Computed values

At the r²SCAN level, a (110) slab of Au4Si (I-42m, No. 121) (15.9 Å film) shows an average nearest-neighbor distance of 2.462 angstrom, a distance between the top and bottom atomic planes of the slab of 14.92 angstrom and a shortest interatomic distance d_min of 2.402 angstrom.

According to HISS, a Cu-for-In substitution (Cu_In) (11-fold site) in Pd2In3 (P-3m1, No. 164) (1 in 18) has a density of states N(E) averaged over approximately EF ± 0.4 eV of 0.269 states/eV per atom.